Computed values

crystal & space group & theory & electron effective mass [m₀] \\
\hline
K₂LaYTe₄ & P2/m, no. 10 & r²SCAN+rVV10 & 0.59 \\
KLiMgS₂ & I-4m2, no. 119 & r²SCAN & 0.33 \\
C₂₁H₁₆NOP & P-1, no. 2 & r²SCAN+rVV10 & 26.00 \\
Cs₈P₂S & Immm, no. 71 & r²SCAN+rVV10 & 0.42 \\
Rb2SeI2Cl4 & I4/m & r²SCAN+rVV10 & 0.37 \\
CaV₂O₆ & C2/m, no. 12 & r²SCAN & 3.00 \\
K₂NaTlP₂ & Ibam, no. 72 & r²SCAN+rVV10 & 0.97 \\
CsCaCuF₆ & Imma, no. 74 & r²SCAN & 3.00 \\
Ba₂Ca₂Sb₂O & I4/mmm, no. 139 & r²SCAN+rVV10 & 0.21 \\
Ca2CuO2Br & R-3m & r²SCAN & 1.30 \\
LiGdW₂O₈ & P2/c, no. 13 & r²SCAN & 6.20 \\
Rb₂UCl₅ & Pnma, no. 62 & r²SCAN+U & 35.00 \\